Simulation summary

Q: What does DFT-PBEsol give for a Li-on-Pb substitution (LiPb) (site 1 of 2) in orthorhombic red lead (No. 55) (1 in 12)?
A: The computed widest gap near the Fermi level is 0.269 eV and the computed gap between filled and empty levels is 0.000 eV.
When undoped Pb3O4 (P42/mbc) is measured, the band gap is 2.1 eV (diffuse reflectance spectroscopy).

Task: estimate the GW (G0W0 from HSE06) result for SnGeS2Se2 (P3m1) (remark: doubtful).
Answer: computed widest gap near the Fermi level 0.999 eV and computed gap between filled and empty levels 0.999 eV